[r²SCAN] Ta4AlB10 [P6/mmm]: resistivity times mean free path along worst axis = 16.9 ×10⁻¹⁶ Ω m²
[r²SCAN] Sc6CrRh5 [Immm]: resistivity times mean free path along worst axis = 32.5 ×10⁻¹⁶ Ω m²
[r²SCAN] LaRuGa6 [P4/mmm]: resistivity times mean free path along worst axis = 17.3 ×10⁻¹⁶ Ω m²
[r²SCAN] CeZn2Al2 [I4/mmm]: resistivity times mean free path along worst axis = 25.8 ×10⁻¹⁶ Ω m²
[r²SCAN] La2NiIn10 [I4/mmm]: resistivity times mean free path along worst axis = 102 ×10⁻¹⁶ Ω m²
[r²SCAN] Ba2Pd6Bi [C2/m]: resistivity times mean free path along worst axis = 26.4 ×10⁻¹⁶ Ω m²
[r²SCAN] DyGa [Cmcm]: resistivity times mean free path along worst axis = 30.4 ×10⁻¹⁶ Ω m², spin polarisation of current = 37 %
[r²SCAN] NbNi15Ge4 [P4/mmm]: resistivity times mean free path along worst axis = 109 ×10⁻¹⁶ Ω m²
[r²SCAN] CaZn5 [Pnma]: resistivity times mean free path along worst axis = 26.8 ×10⁻¹⁶ Ω m²
[r²SCAN] Sc8CuGa2 [C2/m]: resistivity times mean free path along worst axis = 75.7 ×10⁻¹⁶ Ω m²
[r²SCAN] Ni6CuGa3 [P2_1/m]: resistivity times mean free path along worst axis = 18.1 ×10⁻¹⁶ Ω m²
[r²SCAN] SrLa14Mg [P4/mmm]: resistivity times mean free path along worst axis = 26.4 ×10⁻¹⁶ Ω m², spin polarisation of current = -1 %